Computed values

Cs3InO3 in P21/c, monoclinic | r²SCAN+rVV10 | calculated band-gap energy 2.8 eV
LiCdSI in R3m | r²SCAN+rVV10 | calculated band-gap energy 2.2 eV
Ba4CdRu3O12 in C2/m, monoclinic | HSE06 | calculated band-gap energy 1.8 eV
MnPaTeS2 in P21/m, monoclinic | HSE06 | calculated band-gap energy 0.8 eV